## cubic Mo [Im-3m], tin on a lattice site
PBEsol results
remark: this method missed its lab check
formation energy change ΔE_form for a -1.5% hydrostatic change in cell volume: 99 meV
formation energy change ΔE_form for a +1.5% hydrostatic change in cell volume: -100 meV
ΔE_f at -2% biaxial strain in the (110) plane: 149 meV
ΔE_f at +2% biaxial strain in the (110) plane: -141 meV
ΔE^f (σ ∥ [100], ε = -1%): 27 meV
ΔE^f (σ ∥ [100], ε = +1%): -37 meV

## wurtzite AlN [P63mc], hydrogen interstitial neighboring an aluminum vacancy, most favourable atomic arrangement for each defect charge
HSE06 results
remark: the spin is unsure; not checked against measurements
ΔE_f (q = 0) at a hydrostatic volume change ΔV/V_0 = -1.5%: 68 meV
ΔE_f (q = 0) at a hydrostatic volume change ΔV/V_0 = +1.5%: -82 meV
E_form(ε_biax = -2%) − E_form(ε_biax = 0), (001) plane, q = 0: 99 meV
E_form(ε_biax = +2%) − E_form(ε_biax = 0), (001) plane, q = 0: -204 meV
E_form(ε = -1%) − E_form(ε = 0), uniaxial σ ∥ [100], q = 0, lowest-energy orientation: 11 meV
E_form(ε = +1%) − E_form(ε = 0), uniaxial σ ∥ [100], q = 0, lowest-energy orientation: -38 meV